r2SCAN + T-matrix and Boltzmann transport run on α-Ga2O3 in R-3c, Zn on Ga's site, charge -1, no free-carrier scattering, 1e20 defects/cm³ (remark: this method missed its lab check on dopants that give free carriers; the defect's scattering is probably a little low) finished: κL (⊥ c, 300 K) = 15.6 W/(m·K), κph(300 K) along c = 16.5 W/(m·K)